Simulation summary

Task: estimate the RPA@PBEsol//r²SCAN+rVV10 result for HCl/W(110), clean surface (molecular adsorption, coverage 0.88 nm⁻²) (remark: not checked against measurements; at best metastable, as a reacted form is lower in r2SCAN+rVV10).
Answer: ΔE_ads (negative means binding) -0.24 eV

Q: What does HSE give for interstitial C in α-AlF3 [R-3c] (remark: the guest may have taken a host atom's site)?
A: The minimum C–F interatomic distance in charge state +4 is 1.30 Å.

Task: estimate the r²SCAN+rVV10 result for charge-compensated wurtzite AlN with 4.17% of the cation sites and 4.17% of the N sites vacant (fully relaxed Al46N46 supercell).
Answer: (Z*_11 + Z*_22)/2 of Al, mean, with axis 3 along c 2.49 e, average cc component of the Born effective charge tensor of Al 2.63 e, (Z*_11 + Z*_22)/2 of N, mean, with axis 3 along c -2.49 e and average cc component of the Born effective charge tensor of N -2.63 e

Task: estimate the rev-vdW-DF2//r²SCAN+rVV10 result for the reaction Hf(NMe2)4 → HfC8H24N4(H)* (in which the surface's O-H bond parts, with what it took from the surface in brackets; Hf(NMe2)4 = tetrakis(dimethylamido)hafnium) at a full inhibitor layer of trimethoxy(phenyl)silane (bound by SiPh(OMe)3 + H* → SiC8H11O2* + CH4O; 2.5 per nm²) on amorphous HfO2 with 6.7 OH/nm² (simulation cell cross-section 1.19 nm²) (remark: not checked against measurements; a product has no bond to the surface, and might desorb; a surface atom is drawn up, over an unknown barrier; one patch of a glass that a learned potential made).
Answer: ΔE_rxn (separated reactants → adsorbed products) 0.82 eV

Q: What does r²SCAN give for Ge (Fd-3m) with Ga on 1.85% of the Ge sites (8.1×10²⁰ cm⁻³) (periodic array of neutral dopants, at the undoped r2SCAN lattice, no spin-orbit coupling, conduction band edge taken at L) (remark: the same calculation in HSE06 missed its lab check)?
A: The optical band gap widening (undoped host, same hole concentration, jellium background) is 0.685 eV, the m*_h,opt of the undoped host at matched carrier density with jellium compensation is 0.294 m_e and the unscreened free-carrier plasma energy of the dopant-free host under p-type jellium doping to the same carrier concentration is 1.95 eV.

Q: What does r²SCAN give for an H atom (neighbours Zn at 1.70 Å (which has 4 O), In at 1.82 Å (5 O); nearest O at 2.62 and 2.65 Å) at an O vacancy holding one H (charge +1; as H on metal; the missing O was bonded to 1 In, 1 Ga and 2 Zn; nearest metals In at 1.9 Å, Zn at 2.0 Å, Zn at 2.1 Å, Ga at 2.2 Å and Ga at 3.6 Å) in a-In–Ga–Zn–O with cation ratio In:Ga:Zn = 2:1:1 (remark: such values missed their lab check, which had only other elements; a learned potential made the glass)?
A: The quadrupolar coupling C_Q(²H) is 0.084 MHz and the EFG tensor asymmetry is 0.02.

Task: estimate the r²SCAN+rVV10 result for a slab model of the orthorhombic Pca21 Hf0.5Zr0.5O2 (011) surface (free-standing, 4 cation layers) (c as the polar axis, Hf layers alternating with Zr layers, 37 Å² surface cell with 3 H2O added to each side and 1 H⁺ removed from the positive side and placed on the negative side) (remark: not checked against measurements).
Answer: eff. coordination no., cation layer 1 from the positive-polarization side 6.5, eff. coordination no., cation layer 2 from the positive-polarization side 6.8, eff. coordination no., cation layer 3 from the positive-polarization side 6.6 and eff. coordination no., cation layer 4 from the positive-polarization side 6.4

Task: estimate the r²SCAN+rVV10 result for the reaction Ti-O + H2O → Ti-OH + H-O of one molecule with one Ti-O bond in a-SrTiO3 (at one 1.8 Å bond picked for a low transition state, with the attacked Ti bonded to 5 O, and the leaving O to 1 Ti and 3 Sr at angles of 94°, 105° and 156° to the bond, in the product) (remark: a learned potential made the glass; other bonds change too; the molecule splits at another bond first; the attacked bond doesn't fully break).
Answer: interatomic distance from the attacked Ti center to the leaving-group O 2.17 Å, Ti–O distance (attacked atom to the molecule's O) 2.06 Å, separation between the incoming molecule's O and the transferred H 2.73 Å and r(leaving O···transferred H) 0.99 Å